DFT results

[PBEsol+D3] cubic Au2CuIn in Fm-3m: N(E) within ~0.2 eV of E_F = 0.267 states/eV per atom, mean Fermi velocity ⟨v_F⟩ = 13.18 10⁵ m/s
[DFT (LDA)] Nb4Ru5Al in P4/mmm, on the lattice of Mo4Ru5Al: N(E) within ~0.2 eV of E_F = 1.046 states/eV per atom
[WC] tetragonal LaPtAsO in P4/nmm: N(E) within ~0.2 eV of E_F = 0.392 states/eV per atom
[DFT (LDA)] rhombohedral Sc4Ir3 in R-3m: N(E) within ~0.2 eV of E_F = 0.575 states/eV per atom
[DFT-PBEsol] monoclinic Pd4AuCuSn4 in Pm: N(E) within ~0.2 eV of E_F = 0.359 states/eV per atom, Hill shear modulus = 21.51 GPa, Hill Young's modulus E_H = 61.00 GPa, Poisson's ratio (Voigt–Reuss–Hill average) = 0.418, aggregate compressional wave velocity V_P = 3.841 km s⁻¹, polycrystalline shear wave velocity = 1.440 km s⁻¹
[DFT-PBEsol] orthorhombic BaSr2Hg4 in Immm, (001) plane strained biaxially by -4.5%: N(E) within ~0.2 eV of E_F = 0.668 states/eV per atom, energy relative to the unstrained structure = 16.84 meV per atom, mean biaxial stress (tension positive) = -1.988 GPa
[DFT-PBEsol] orthorhombic NbW in Cmmm: N(E) within ~0.2 eV of E_F = 0.616 states/eV per atom, mean Fermi velocity ⟨v_F⟩ = 7.589 10⁵ m/s
[DFT-PBEsol] rhombohedral WZr2Mo2C5 in R3m: N(E) within ~0.2 eV of E_F = 0.509 states/eV per atom
[DFT-PBEsol] tetragonal Mn2NiGa3 in P4/mmm: N(E) within ~0.2 eV of E_F = 0.478 states/eV per atom, spin polarization ratio near the Fermi energy = -20.34 %, largest local spin magnetic moment μ_spin = 2.333 μB, magnetocrystalline anisotropy energy (MAE, easy axis positive) = 0.137 meV per atom, MAE per unit volume (positive for easy-axis anisotropy) = 1.769 MJ/m³, orbital contribution to the magnetic moment of the most magnetic element = 0.020 μB
[OFR2] tetragonal Mo2Mn in I4/mmm, in the Nb2Mn lattice: N(E) within ~0.2 eV of E_F = 1.167 states/eV per atom, mean Fermi velocity ⟨v_F⟩ = 2.950 10⁵ m/s, spin polarization ratio near the Fermi energy = 54.73 %, largest local spin magnetic moment μ_spin = 2.557 μB
[DFT-HSE06] rhombohedral Ga3AlBSb5 in R3m, (0001) plane strained biaxially by +3%: N(E) within ~0.2 eV of E_F = 0.039 states/eV per atom, energy relative to the unstrained structure = 18.38 meV per atom, mean biaxial stress (tension positive) = 3.483 GPa
[DFT-r2SCAN] ZrCu2Pb in P63/mmc: N(E) within ~0.2 eV of E_F = 0.229 states/eV per atom
[rev-vdW-DF2] rhombohedral FeCl2 in R-3m: N(E) within ~0.2 eV of E_F = 0.808 states/eV per atom, mean Fermi velocity ⟨v_F⟩ = 1.482 10⁵ m/s, spin polarization ratio near the Fermi energy = -100 %, Hill shear modulus = 14.22 GPa, Hill Young's modulus E_H = 36.45 GPa, single-crystal elastic constant C11 = 74.86 GPa
[DFT-PBEsol] half-Heusler ErNiSb: N(E) within ~0.2 eV of E_F = 2.629 states/eV per atom, mean Fermi velocity ⟨v_F⟩ = 0.544 10⁵ m/s, spin polarization ratio near the Fermi energy = -92.34 %, largest local spin magnetic moment μ_spin = 2.631 μB
[DFT-HSE06] tetragonal Co4ZnAl3 in P4/mmm: N(E) within ~0.2 eV of E_F = 0.179 states/eV per atom, Hill shear modulus = 138.4 GPa, Hill Young's modulus E_H = 335.4 GPa, single-crystal elastic constant C11 = 354.3 GPa, single-crystal elastic constant C12 = 115.6 GPa, single-crystal elastic constant C13 = 117.8 GPa
[DFT (LDA)] rhombohedral HfNb3C3Si in R3m: N(E) within ~0.2 eV of E_F = 0.474 states/eV per atom